{"formula": "La5Sc4In4", "sg": "I4/m", "xc": "r²SCAN", "spontaneous magnetization [T]": 0.20, "P(E_F) [%]": 67}
{"formula": "triclinic C20H34N4O18U2", "sg": "P-1, triclinic", "xc": "r2SCAN+rVV10", "magnetic moment per atom [μB/atom]": 0.00}
{"formula": "monoclinic Cs2PuBr4Cl2", "sg": "C2/m, monoclinic", "xc": "r2SCAN+rVV10", "conduction-band effective mass [m_0]": 39.00}
{"formula": "monoclinic Ba2Ir3O10", "sg": "C2/m, monoclinic", "xc": "r²SCAN", "partial DOS of Ba 5d states at E_F per eV and Ba atom": 0.027, "partial DOS of Ir 5d states at E_F per eV and Ir atom": 0.41, "partial DOS of O 2p states at E_F per eV and O atom": 0.12}
{"formula": "triclinic CdFeCl14", "sg": "P1, triclinic", "xc": "HSE", "theoretical minimum direct band gap [eV]": 0.75}
{"formula": "trigonal HfFe2P2", "sg": "P-3m1, trigonal", "xc": "r²SCAN", "ρλ figure of merit along the worst transport axis [×10⁻¹⁶ Ω m²]": 19.0}
{"formula": "CaLa2Rh4Ga3", "sg": "P-4m2", "xc": "r²SCAN", "enthalpy of formation [eV per atom]": -0.79}
{"formula": "monoclinic Ba2MgIn2Sb4", "sg": "C2/m, monoclinic", "xc": "r2SCAN+rVV10", "mean imaginary part of the interband dielectric function from 800 to 2500 nm": 7.4}
{"formula": "RbBa2ReO6", "sg": "P21/c", "xc": "r²SCAN", "Rb-site V_zz [×10²¹ V/m²]": -4.59, "asymmetry parameter of the electric field gradient at Rb": 0.75, "Rb quadrupolar coupling magnitude [MHz]": 14.8, "highest nuclear quadrupole resonance frequency of rubidium [MHz]": 8.08, "Ba-site V_zz [×10²¹ V/m²]": -9.09, "asymmetry parameter of the electric field gradient at Ba": 0.76}
{"formula": "Ca3Ag2Al4", "sg": "C2/m", "xc": "r²SCAN", "enthalpy of formation [eV per atom]": -0.32}
{"formula": "orthorhombic La2Ni2Ge", "sg": "Immm, orthorhombic", "xc": "r²SCAN", "reflectance at 450 nm [%]": 53, "reflectance at 550 nm [%]": 53, "reflectance at 633 nm [%]": 52, "reflectance at 650 nm [%]": 53}
{"formula": "tetragonal SrLaAlO4", "sg": "I4mm, tetragonal", "xc": "r²SCAN", "rate of change of the band gap with pressure [meV/GPa]": -8.1, "theoretical derivative of the band gap with respect to ln V [eV]": 1.30, "theoretical volume deformation potential of the minimum direct band gap [eV]": 0.88, "B [GPa]": 161}
{"formula": "trigonal Sc3Ru2Ir", "sg": "P-3m1, trigonal", "xc": "r²SCAN", "partial DOS of Sc 3d states at E_F per eV and Sc atom": 0.40, "partial DOS of Ru 4d states at E_F per eV and Ru atom": 0.36, "partial DOS of Ir 5d states at E_F per eV and Ir atom": 0.19}
{"formula": "Rb2InNpO6", "sg": "Fm-3m", "xc": "r²SCAN", "mean atoms-in-molecules (AIM) charge on Rb [e]": 0.85, "mean atoms-in-molecules (AIM) charge on In [e]": 2.00, "mean atoms-in-molecules (AIM) charge on Np [e]": 2.91, "mean atoms-in-molecules (AIM) charge on O [e]": -1.10}
{"formula": "monoclinic K2LiNpSe4", "sg": "P2/m, monoclinic", "xc": "r2SCAN+rVV10", "conduction-band density-of-states effective mass [m_0]": 5.9, "300 K effective density of conduction-band states N_C [cm⁻³]": 3.6e+20, "energy separation to the next conduction band of the same spin [eV]": 0.00, "hole effective mass m_p* [m_0]": 3.8, "density of states effective mass of holes [m_0]": 5.6, "effective valence band density of states (300 K) [cm⁻³]": 3.4e+20}
{"formula": "hexagonal Pr5NiPb3", "sg": "P6_3/mcm, hexagonal", "xc": "r²SCAN", "mean atoms-in-molecules (AIM) charge on Pr [e]": 1.32, "mean atoms-in-molecules (AIM) charge on Ni [e]": -1.35, "mean atoms-in-molecules (AIM) charge on Pb [e]": -1.75}
{"formula": "tetragonal La2ScAs2", "sg": "P4/mbm, tetragonal", "xc": "r2SCAN+rVV10", "logarithmic derivative of the magnetic moment with respect to volume": 1.91, "B [GPa]": 73.2}
{"formula": "trigonal K3InCr2Cl9", "sg": "P-3m1, trigonal", "xc": "r2SCAN+U+rVV10", "partial DOS of In 5s states at E_F per eV and In atom": 0.15, "partial DOS of In 5p states at E_F per eV and In atom": 0.014, "partial DOS of Cr 3d states at E_F per eV and Cr atom": 0.33, "partial DOS of Cl 3p states at E_F per eV and Cl atom": 0.028}
{"formula": "hexagonal Nb4SnB2P", "sg": "P-6m2, hexagonal", "xc": "r²SCAN", "absorption cross section per unit volume of a small sphere in water from 400 to 700 nm [μm²/μm³]": 11, "absorption cross section per unit volume of a small sphere in water from 700 to 1350 nm [μm²/μm³]": 4.1}
{"formula": "triclinic Y4(Te4O10)(SO4)4", "sg": "P-1, triclinic", "xc": "r²SCAN", "theoretical min. direct gap (incl. SOC) [eV]": 4.19}
{"formula": "orthopyroxene ZnSiO3", "xc": "r²SCAN", "a-axis electron effective mass [m_0]": 0.41, "m_e* along b [m_0]": 0.43, "electron effective mass along c [m_0]": 0.45}
{"formula": "monoclinic Fe2Sb3Te", "sg": "Pm, monoclinic", "xc": "r²SCAN", "remark": "metallic, and in good metals electrons carry most of the heat", "bulk-to-shear modulus ratio": 1.19, "longitudinal elastic wave velocity (v_l) [km/s]": 4.27, "S-wave velocity V_S [km/s]": 2.69, "average sound speed v_avg [km/s]": 2.96, "Debye temp. [K]": 319, "minimum lattice thermal conductivity [W/m-K]": 0.70}
{"formula": "orthorhombic Sc3Au4Sn4", "sg": "Immm, orthorhombic", "xc": "r²SCAN", "partial DOS of Sc 3d states at E_F per eV and Sc atom": 0.61, "partial DOS of Au 5d states at E_F per eV and Au atom": 0.059, "partial DOS of Sn 5s states at E_F per eV and Sn atom": 0.021, "partial DOS of Sn 5p states at E_F per eV and Sn atom": 0.16}
{"formula": "CsLiSbCl6", "sg": "P312", "xc": "HSE", "max abs(m) in Sb atomic spheres [μB]": 0.19, "max abs(m) in Cl atomic spheres [μB]": 0.11}